At the r2SCAN+rVV10 level, the reaction Al* + 3 F* + 2 HI(g) → Al vacancy + AlFI2(g) + 2 HF(g) at a top Al atom (originally bonded to 2 O and 2 F) on amorphous Al2O3 with 7.2 F per nm² (1.11 nm² cell) (remark: this method missed its lab check on which materials etch; one patch of a glass that a learned potential made; the surface is metastable, as it has a lower form) shows an overall reaction energy per removed atom of 3.96 eV.
At the r2SCAN+rVV10 level, the reaction Al* + 3 F* + PMe3(g) → Al vacancy + AlF3(PMe3)(g) at a top Al atom (originally bonded to 5 F) on α-AlF3(01-12) at the pentacoordinated surface site (A = 1.92 nm² per surface cell) (remark: not checked against measurements) shows an overall reaction energy per removed atom of 4.02 eV.
At the HSE06-D3(BJ)//r2SCAN+rVV10 level, the reaction In* + 3 F* + 3 HNMe2(g) → In vacancy + In(NMe2)3(g) + 3 HF(g) at a top In atom (originally bonded to 3 O and 3 F) on fluorinated bixbyite In2O3(111), F areal density 3.4 × 10¹⁴ cm⁻² (A = 1.78 nm² per surface cell) (remark: r2SCAN+rVV10 missed its lab check on which materials etch) shows an overall reaction energy per removed atom of 7.77 eV.
At the RPBE//r2SCAN+rVV10 level, the reaction Hf* + 4 F* + 2 C2H6(g) → Hf vacancy + HfF2(C2H5)2(g) + 2 HF(g) at a top Hf atom (originally bonded to 6 F) on HfF4(100) (1.52 nm² cell) (remark: r2SCAN+rVV10 missed its lab check on which materials etch) shows an overall reaction energy per removed atom of 5.63 eV.